Computed values

Task: estimate the PBEsol on r2SCAN geometries result for 1/3[-12-10](10-10) slip in Re [P63/mmc, no. 194] (ε_zz = −3% (z ∥ plane normal), enthalpy at the corresponding fixed σ_zz) (remark: not checked against measurements).
Answer: unstable stacking fault energy γ_usf with relaxation only normal to the slip plane 1458 mJ/m²

Task: estimate the r2SCAN on r2SCAN+rVV10 geometries result for reacted Ta(NMe2)5 (split into C8H24N4Ta (on Ga and O) and C2H6N (on Ga)) on pristine surface of amorphous InGaZnO4 (coverage = 0.86/nm2) (remark: one small patch, and a learned potential made the glass; other products may be lower).
Answer: adsorbate-induced vacuum level shift relative to the adsorbate-free surface -1.54 eV

Task: estimate the HSE06 hybrid DFT result for the B_O defect in HfSiO4 [I41/amd, no. 141] (using elemental reference phases for the atomic chemical potentials) (remark: an unsure finite-size correction; not checked against measurements).
Answer: E_f(q = +5, E_F = E_VBM) -7.98 eV

Task: estimate the r2SCAN meta-GGA result for P at the Σ9 symmetric tilt grain boundary with [1-10] tilt axis and (221) habit plane in fcc Cu (interstitial site of lowest energy, 1 impurity atom per 0.77 nm²) (remark: this method missed its lab check).
Answer: ΔE_seg (bulk Cu substitutional reference, negative = exothermic segregation) -0.23 eV

Q: What does r2SCAN+rVV10 give for the reaction O-H* + MoCl5 → O-MoCl4* + HCl at a full inhibitor layer of (3-aminopropyl)triethoxysilane (bound by APTES + H* → SiC7H18NO2* + C2H6O; 1.4 per nm²) on amorphous SiO2 with 4.1 OH per nm² (1.45 nm² cell) (remark: not checked against measurements; one patch of a glass that a learned potential made; the slab has a lower form)?
A: The ΔE_rxn (separated reactants → adsorbed products) is 0.05 eV.

Task: estimate the DFT (PBEsol) result for the band of the antisymmetric Hf-O stretch of O bonded to three Hf (mixed with the skeletal bend at Hf bonded to seven O; one mode per cell) at the reacting site after the step HfCl4 → HfCl3* + Cl* on pristine m-HfO2(-111) surface (A_cell = 1.3 nm²) (remark: the product may have lower forms).
Answer: ⟨d⟩ of the stretching bonds 1.954 angstrom

Task: estimate the r2SCAN-D4/SMD//B3LYP-D4 result for the aqueous cleavage of the Ge-N bond of Ge(OH)3-NHGe(OH)3 (a cluster model of the oxidised surface of a nitride of Ge) by OH⁻ (3 further explicit waters, etchant at 1 mol/L, associative path) (remark: this method missed its lab check; the change with temperature is unreliable).
Answer: log10(k_Eyring/s⁻¹) per bond at 80 °C with 1 mol/L etchant 10.2

Q: What does r2SCAN+rVV10 give for H2 adsorbed on a full inhibitor layer of ethanethiol (bound by EtSH → C2H5S* + ½ H2; 6.3 per nm²) on clean (0001) facet of Ru (slab cell with a surface area of 1.57 nm²)?
A: The shortest H–H distance between the molecule and the surface is 2.39 angstrom and the net Bader charge of the adsorbed molecule is 0.00 e.